Simulation summary

crystal & space group & system & method & result \\
\hline
Ga$_2$TaSbO$_8$ & Cmmm, no. 65 & 6 GPa & PBEsol & calculated band gap E$_g$ 1.7 eV \\
Hg1 Pb2 Sn1 Te4 & P2/m & - & SevenNet-l3i5 (machine-learned potential) & B$_0$ 38 GPa \\
ordered In$_{0.75}$Ga$_{0.25}$P & I-42m, no. 121 & - & PBEsol & B$_0$ 71 GPa \\
Sn$_6$Si$_3$C & I-4m2, no. 119 & - & LAK & calculated band gap E$_g$ 0.0 eV \\